[PBEsol on r2SCAN geometries] freestanding graphene, one impact of a neutral 50 eV Ar atom, impinging along the normal, 0.1 Å off the middle of the widest gap between top atoms, lateral distances 1.32 Å and 1.36 Å to two C atoms at the top, 0 K slab, when the force on the projectile peaks (remark: not checked against measurements; one trajectory, not a mean): PE vs. resting slab + distant projectile = 19.74 eV
[PBEsol on r2SCAN geometries] Si(100)-(2×1), with one Cl on each dimer atom, one impact of a neutral 25 eV Ne atom, incident along the normal, aimed at a point 0.1 Å from the highest Si atom, on a line that passes 0.75 Å from Cl 1.9 Å above the top and 0.10 Å from Si at the top, slab at 0 K, at the moment of the greatest force on the projectile (remark: not checked against measurements; one trajectory, not a mean): PE vs. resting slab + distant projectile = 11.61 eV
[r2SCAN] TiN(100) surface without adsorbates, one impact of a neutral 50 eV Ar atom, incident at 75° from the normal, on a line that passes 1.24 Å from N at the top and 1.97 Å from Ti 0.2 Å below the top, slab at 0 K, at the moment of the greatest force on the projectile (remark: not checked against measurements; one trajectory, not a mean): PE vs. resting slab + distant projectile = 5.03 eV
[RPBE on r2SCAN geometries] Mo(110)(2×1)-O at half-monolayer coverage, threefold-hollow sites, one impact of a neutral 50 eV Ar atom, normal impact, aimed 0.1 Å from the top Mo atom, perpendicular distances of the path 1.77 Å to O 1.1 Å above the top and 1.78 Å to O 1.1 Å above the top, slab temperature 0 K, at the largest force on the projectile (remark: not checked against measurements; one trajectory, not a mean): PE vs. resting slab + distant projectile = 35.48 eV
[r2SCAN+rVV10 on r2SCAN geometries] bare monoclinic HfO2(-111) slab, one impact of a neutral 50 eV Ar atom, θ = 55°, impact parameters 1.49 Å to O at 0.6 Å below the top and 0.70 Å to Hf at 0.9 Å below the top, T = 0 K, snapshot at maximum force on the projectile (remark: not checked against measurements; one trajectory, not a mean): PE vs. resting slab + distant projectile = 26.27 eV
[r2SCAN+rVV10 on r2SCAN geometries] pristine amorphous Al2O3 surface, one impact of a neutral 25 eV Ar atom, impacting along the normal, in-plane distances 0.79 Å from O (0.6 Å below the top) and 0.88 Å from Al (1.2 Å below the top), at 0 K, when the force on the projectile peaks (remark: not checked against measurements; one trajectory, not a mean; a learned potential made the glass): PE vs. resting slab + distant projectile = 13.35 eV
[r2SCAN] Ge(100)-(2×1) surface with all dimers doubly occupied by Cl (one per dimer atom), one impact of a neutral 25 eV Ar atom, vertical incidence, aimed 0.1 Å from the highest Ge, line passing 0.70 Å from an Cl at z = +2.0 Å and 0.10 Å from an Ge at z = 0 (z up from the top), slab 0 K, at the projectile's peak force (remark: not checked against measurements; one trajectory, not a mean): PE vs. resting slab + distant projectile = 11.62 eV
[RPBE on r2SCAN geometries] rearranged form of amorphous Si3N4 with NH2 and NH, one impact of a neutral 5 eV O atom, incident along the normal, on a line that passes 1.12 Å from N 4.2 Å below the top and 0.41 Å from Si 5.2 Å below the top, slab at 0 K, at the moment of the greatest force on the projectile (remark: not checked against measurements; one trajectory, not a mean; a learned potential made the glass): PE vs. resting slab + distant projectile = 1.31 eV